{"compound": "Al3O3N (amorphous)", "system": "reaction Al-O + HBr → Al-Br + H-O of one molecule with one Al-O bond, one representative 1.84 Å bond, attacked Al coordinated by 4 O and 1 N, leaving O by 3 Al at 95° and 122° to that bond", "method": "transition-state theory on r2SCAN+rVV10", "remark": "not checked against measurements; a learned potential made the glass; other bonds change too; the search is unsure in glasses with a metal; the attacked bond doesn't fully break; no tunnelling or back reaction", "log10 of the rate constant in s⁻¹ (once the molecule is beside the bond, 400 °C)": 10.1, "log10 of the rate per bond in s⁻¹ (in equilibrium with the gas at 1 bar, 400 °C)": -27.8, "log10 of the rate constant in s⁻¹ (once the molecule is beside the bond, 900 °C)": 11.4, "log10 of the rate per bond in s⁻¹ (in equilibrium with the gas at 1 bar, 900 °C)": -13.8}
{"compound": "F migration toward the surface in the Si/Ti-terminated C54-TiSi2(131) slab", "system": "axes a < b < c, the most weakly bound atom of an adsorbed layer of 9.5 F atoms/nm² (7 per cell), with the others left on the surface, from its most stable site up to 2.15 Å deep to that on the surface", "method": "rev-vdW-DF2 + harmonic transition-state theory", "remark": "not checked against measurements; metastable, as a structure with a displaced host atom lies over 1 eV lower; rough, as the saddle is mainly a motion of other atoms; the saddle leads to a state with another adatom moved", "log10 of the rate constant in s⁻¹ (200 °C)": 12.0, "log10 of the rate constant in s⁻¹ (300 °C)": 12.1, "log10 of the rate constant in s⁻¹ (400 °C)": 12.3}